First-principles data

crystal & space group & theory & C44 [GPa] & Poisson's ratio (Voigt–Reuss–Hill average) & longitudinal acoustic velocity (polycrystalline average) [km s⁻¹] & transverse acoustic velocity v$_{T}$ in polycrystalline form [km s⁻¹] & θ$_{D}$ from elastic constants [K] \\
\hline
PtCu$_{2}$Al & P$\bar{3}$m1 & PET-MAD-S 1.6 (machine-learned potential) & 60.42 & 0.308 & 4.707 & 2.481 & 347.1 \\